First-principles data

Calculations on anion-substituted WZ Zn₀.₆₇Mg₀.₃₃O ([S] = 8.33% of anions) (stress-free, one quasi-random Zn32Mg16O44S4 cell) with HSE06 (remark: not checked against measurements) yield a static relative permittivity εr normal to c at constant strain of 7.38 and a static dielectric tensor component ε33 at fixed strain of 8.49.

With LDA, we obtain for beryllium-doped wurtzite ZnO (8.33% of cation sites) ((0001) film at +3% biaxial strain, one quasi-random Zn44Be4O48 cell) (remark: not checked against measurements) a static relative permittivity εr normal to c at constant strain of 9.78 and a static dielectric tensor component ε33 at fixed strain of 10.64.

With HSE06, we obtain for wurtzite AlN with Fe on 25% of the cation sites (stress-free, one quasi-random Al36Fe12N48 cell) (remark: an electronic state is unsure) a static relative permittivity εr normal to c at constant strain of 9.00 and a static dielectric tensor component ε33 at fixed strain of 10.75.

With r²SCAN, we obtain for cadmium-doped wurtzite ZnS (41.7% of cation sites) (stress-free, one quasi-random Zn28Cd20S48 cell) (remark: not checked against measurements) a static relative permittivity εr normal to c at constant strain of 8.65, a static dielectric tensor component ε33 at fixed strain of 9.17, a high-frequency relative permittivity ε∞ perpendicular to c of 5.39 and an extraordinary component of the high-frequency dielectric tensor, E ∥ c of 5.50.